First-principles data

compound & space group & system & functional & remark & result \\
\hline
zinc-blende GaP & F-43m & vacancy of Ga, charge 0, spin 3/2, about Td symmetry, nucleus: Ga with 4 P at 2.36 Å, 4.58 Å from the atom with the most spin, mean of 12 alike & PBEsol on HSE06 geometries & - & Voronoi spin population of the atom 0.000 electrons \\
beta-silicon nitride & - & Ti–H complex ($\mathrm{Ti_{Si}}$–$\mathrm{H_{i}}$), charge -2, spin 1/2, about Cs symmetry, nucleus: Si with 4 N at 1.69 to 1.76 Å, 3.28 Å from the atom with the most spin, mean of 2 alike & HSE06 hybrid DFT & - & Voronoi spin population of the atom 0.005 electrons; l = 0 projected spin population in the atom's PAW sphere 0.003 electrons; l = 1 component of the spin population in the atom's PAW sphere 0.002 electrons \\
alpha-quartz silica & - & F–F complex ($\mathrm{F_{i}}$–$\mathrm{F_{i}}$), charge -1, spin 1/2, about C1 symmetry, nucleus: Si with 2 F at 1.66 to 1.70 Å and 4 O at 1.68 to 1.85 Å, 1.85 Å from the atom with the most spin & DD-PBE0 on HSE06 geometries & this charge is never the stable one; HSE06, which gave the structure, may spread the hole too far & Voronoi spin population of the atom -0.013 electrons \\
4H-SiC & P63mc & Cr on Si's site, 4H polytype, charge 0, spin 1, on the quasi-cubic site of Si, about C3v symmetry, nucleus: C with 3 Si at 1.88 Å and 1 Cr at 1.97 Å, 1.97 Å from the atom with the most spin & r2SCAN on HSE06 geometries & - & Voronoi spin population of the atom -0.035 electrons \\
disilicon dinitride oxide & Cmc2$_{1}$ & H–H complex ($\mathrm{H_{i}}$–$\mathrm{H_{i}}$), charge +1, spin 1/2, about C1 symmetry, nucleus: Si with 1 O at 1.61 Å and 3 N at 1.70 to 1.82 Å, 3.35 Å from the atom with the most spin & r2SCAN on HSE06 geometries & this charge is never the stable one & Voronoi spin population of the atom 0.001 electrons \\
baddeleyite-type hafnium oxide & - & Cu interstitial, charge +2, spin 1/2, about Ci symmetry, nucleus: Hf with 7 O at 2.03 to 2.25 Å, 3.78 Å from the atom with the most spin, mean of 2 alike & HSE06 hybrid DFT & - & Voronoi spin population of the atom 0.002 electrons; d-orbital spin population in the atom's PAW sphere 0.002 electrons \\
diamond cubic Si & Fd-3m & B on Si's site next to interstitial Cr, charge +1, spin 2, about Cs symmetry, nucleus: Si with 1 B at 2.19 Å, 3 Si at 2.38 to 2.45 Å and 1 Cr at 2.61 Å, 2.61 Å from the atom with the most spin & r2SCAN on HSE06 geometries & - & Voronoi spin population of the atom 0.044 electrons \\
m-zirconia & - & H–H complex ($\mathrm{H_{i}}$–$\mathrm{H_{i}}$), charge -1, spin 1/2, about C1 symmetry, nucleus: Zr with 7 O at 2.08 to 2.26 Å, 3.24 Å from the atom with the most spin & HSE06 hybrid DFT & this charge is never the stable one & Voronoi spin population of the atom 0.133 electrons; l = 0 projected spin population in the atom's PAW sphere 0.008 electrons; l = 1 component of the spin population in the atom's PAW sphere 0.001 electrons; d-orbital spin population in the atom's PAW sphere 0.092 electrons; f-projected spin magnetization within the atom's PAW sphere 0.001 electrons \\